Calculations on K2CrBr4 [P4/mmm] with r2SCAN+U+rVV10 yield an electron density-of-states effective mass of 5.9 m_0, an effective density of states in the conduction band at 300 K of 3.6e+20 per cm³, a splitting between the lowest CB and the next like-spin CB of 0.95 eV, a mh* of 20 m_0, a m*_DOS,h of 16 m_0 and an effective valence band density of states (300 K) of 1.6e+21 per cm³.
Calculations on Na3Ga(PO4)2 [P-1] with DFT (r2SCAN) yield an electron density-of-states effective mass of 0.52 m_0, an effective density of states in the conduction band at 300 K of 9.4e+18 per cm³, an energy difference between the first and second conduction bands of 1.49 eV, a m*_DOS,h of 20 m_0, an effective valence band density of states (300 K) of 2.2e+21 per cm³ and an E(VB) − E(VB−1) of 0.00 eV.
Calculations on InTiSnCl6 [C2] with r2SCAN+U+rVV10 yield an electron density-of-states effective mass of 8.6 m_0, an effective density of states in the conduction band at 300 K of 6.3e+20 per cm³, a splitting between the lowest CB and the next like-spin CB of 0.01 eV, a spin splitting between the conduction band edges of 0.58 eV, a mh* of 2.5 m_0 and a m*_DOS,h of 1.7 m_0.
With r2SCAN+rVV10, we obtain for KAu3SeS [P3m1] an electron density-of-states effective mass of 0.67 m_0, an effective density of states in the conduction band at 300 K of 1.4e+19 per cm³, an energy difference between the first and second conduction bands of 1.24 eV, a mh* of 0.46 m_0, a m*_DOS,h of 0.92 m_0 and an effective valence band density of states (300 K) of 2.2e+19 per cm³.
With DFT (r2SCAN), we obtain for Ba2In2Si3O10S [Pca2_1] an electron density-of-states effective mass of 0.46 m_0, an effective density of states in the conduction band at 300 K of 7.8e+18 per cm³, an energy difference between the first and second conduction bands of 0.12 eV, a mh* of 23 m_0, a m*_DOS,h of 14 m_0 and an effective valence band density of states (300 K) of 1.3e+21 per cm³.
Calculations on GdYO2Cl2 [P4mm] with DFT (r2SCAN) yield an electron density-of-states effective mass of 38 m_0, an effective density of states in the conduction band at 300 K of 5.8e+21 per cm³, a splitting between the lowest CB and the next like-spin CB of 0.00 eV, a mh* of 1.9 m_0, a m*_DOS,h of 6.3 m_0 and an effective valence band density of states (300 K) of 3.9e+20 per cm³.
With DFT (r2SCAN), we obtain for Ca2AsPO7 [Cm] an electron density-of-states effective mass of 0.58 m_0, an effective density of states in the conduction band at 300 K of 1.1e+19 per cm³, an energy difference between the first and second conduction bands of 1.89 eV, a mh* of 4.9 m_0, a m*_DOS,h of 5.0 m_0 and an effective valence band density of states (300 K) of 2.8e+20 per cm³.
With DFT (r2SCAN), we obtain for Cs2NaFe(CN)6 [P2_1/c] an electron density-of-states effective mass of 9.3 m_0, an effective density of states in the conduction band at 300 K of 7.1e+20 per cm³, a splitting between the lowest CB and the next like-spin CB of 0.00 eV, a spin splitting between the conduction band edges of 3.22 eV, a mh* of 16 m_0 and a m*_DOS,h of 8.1 m_0.
With DFT (r2SCAN), we obtain for AgCuVO4 [Pnma] an electron density-of-states effective mass of 19 m_0, an effective density of states in the conduction band at 300 K of 2.1e+21 per cm³, a splitting between the lowest CB and the next like-spin CB of 0.00 eV, a mh* of 6.2 m_0, a m*_DOS,h of 8.6 m_0 and an effective valence band density of states (300 K) of 6.3e+20 per cm³.
Calculations on RbAg2Cl3 [Immm] with r2SCAN+rVV10 yield an electron density-of-states effective mass of 0.37 m_0, an effective density of states in the conduction band at 300 K of 5.7e+18 per cm³, an energy difference between the first and second conduction bands of 2.49 eV, a mh* of 1.2 m_0, a m*_DOS,h of 3.8 m_0 and an effective valence band density of states (300 K) of 1.9e+20 per cm³.
Calculations on BaV2Cl6 [P-31m] with r2SCAN+U+rVV10 yield an electron density-of-states effective mass of 7.1 m_0, an effective density of states in the conduction band at 300 K of 4.7e+20 per cm³, a splitting between the lowest CB and the next like-spin CB of 0.00 eV, a spin splitting between the conduction band edges of 0.55 eV, a mh* of 15 m_0 and a m*_DOS,h of 16 m_0.
With r2SCAN+rVV10, we obtain for C12H4B2Br2Cl4 [C2/c] an electron density-of-states effective mass of 5.9 m_0, an effective density of states in the conduction band at 300 K of 3.6e+20 per cm³, an energy difference between the first and second conduction bands of 0.00 eV, a mh* of 12 m_0, a m*_DOS,h of 11 m_0 and an effective valence band density of states (300 K) of 8.9e+20 per cm³.
With r2SCAN+rVV10, we obtain for RbCeZnTe3 [Cmcm] an electron density-of-states effective mass of 19 m_0, an effective density of states in the conduction band at 300 K of 2.1e+21 per cm³, a splitting between the lowest CB and the next like-spin CB of 0.00 eV, a m*_DOS,h of 29 m_0, an effective valence band density of states (300 K) of 3.9e+21 per cm³ and a spacing between the uppermost valence band and the next one of like spin of 0.00 eV.
With r2SCAN+U, we obtain for MnHfTaO6 [P4_2nm] an electron density-of-states effective mass of 14 m_0, an effective density of states in the conduction band at 300 K of 1.4e+21 per cm³, a splitting between the lowest CB and the next like-spin CB of 0.00 eV, a mh* of 4.7 m_0, a m*_DOS,h of 9.6 m_0 and an effective valence band density of states (300 K) of 7.5e+20 per cm³.
Calculations on Cs2Pm2ZrS6 [C2/m] with r2SCAN+rVV10 yield an electron density-of-states effective mass of 0.85 m_0, an effective density of states in the conduction band at 300 K of 2e+19 per cm³, an energy difference between the first and second conduction bands of 0.36 eV, a mh* of 0.97 m_0, a m*_DOS,h of 2.2 m_0 and an effective valence band density of states (300 K) of 7.9e+19 per cm³.
With DFT (r2SCAN), we obtain for K3B6O10Cl [R3m] an electron density-of-states effective mass of 0.54 m_0, an effective density of states in the conduction band at 300 K of 1e+19 per cm³, an energy difference between the first and second conduction bands of 1.29 eV, a mh* of 38 m_0, a m*_DOS,h of 19 m_0 and an effective valence band density of states (300 K) of 2e+21 per cm³.
Calculations on Hg4SiSe6 [Cc] with r2SCAN+rVV10 yield an electron density-of-states effective mass of 0.088 m_0, an effective density of states in the conduction band at 300 K of 6.5e+17 per cm³, an energy difference between the first and second conduction bands of 1.34 eV, a mh* of 0.92 m_0, a m*_DOS,h of 1.3 m_0 and an effective valence band density of states (300 K) of 3.6e+19 per cm³.
With r2SCAN+U, we obtain for TiV3O8 [Cc] an electron density-of-states effective mass of 4.1 m_0, an effective density of states in the conduction band at 300 K of 2e+20 per cm³, a splitting between the lowest CB and the next like-spin CB of 0.00 eV, a spin splitting between the conduction band edges of 0.84 eV, a mh* of 3.7 m_0 and a m*_DOS,h of 4.4 m_0.
With r2SCAN+U, we obtain for Rb2Mn(SeO4)2·6H2O [P2_1/c] an electron density-of-states effective mass of 0.40 m_0, an effective density of states in the conduction band at 300 K of 6.4e+18 per cm³, a splitting between the lowest CB and the next like-spin CB of 0.58 eV, a spin splitting between the conduction band edges of 0.06 eV, a m*_DOS,h of 10 m_0 and an effective valence band density of states (300 K) of 8.5e+20 per cm³.
Calculations on K3BeH5 [I4/mcm] with DFT (r2SCAN) yield an electron density-of-states effective mass of 2.3 m_0, an effective density of states in the conduction band at 300 K of 8.7e+19 per cm³, an energy difference between the first and second conduction bands of 0.00 eV, a mh* of 1.7 m_0, a m*_DOS,h of 1.6 m_0 and an effective valence band density of states (300 K) of 5.3e+19 per cm³.
With DFT (r2SCAN), we obtain for KLuCr2O8 [P-3m1] an electron density-of-states effective mass of 4.3 m_0, an effective density of states in the conduction band at 300 K of 2.3e+20 per cm³, an energy difference between the first and second conduction bands of 0.00 eV, a mh* of 4.8 m_0, a m*_DOS,h of 6.7 m_0 and an effective valence band density of states (300 K) of 4.4e+20 per cm³.
With r2SCAN+rVV10, we obtain for Tl2CuHgI6 [C2/m] an electron density-of-states effective mass of 3.7 m_0, an effective density of states in the conduction band at 300 K of 1.8e+20 per cm³, a splitting between the lowest CB and the next like-spin CB of 1.17 eV, a mh* of 1.9 m_0, a m*_DOS,h of 2.8 m_0 and an effective valence band density of states (300 K) of 1.2e+20 per cm³.
With DFT (r2SCAN), we obtain for AgInHfS3 [Cmcm] an electron density-of-states effective mass of 3.0 m_0, an effective density of states in the conduction band at 300 K of 1.3e+20 per cm³, an energy difference between the first and second conduction bands of 0.00 eV, a mh* of 0.47 m_0, a m*_DOS,h of 1.3 m_0 and an effective valence band density of states (300 K) of 3.7e+19 per cm³.
Calculations on Rb2Ag2MgCl6 [R-3m] with r2SCAN+rVV10 yield an electron density-of-states effective mass of 0.40 m_0, an effective density of states in the conduction band at 300 K of 6.3e+18 per cm³, an energy difference between the first and second conduction bands of 1.22 eV, a mh* of 2.7 m_0, a m*_DOS,h of 9.7 m_0 and an effective valence band density of states (300 K) of 7.5e+20 per cm³.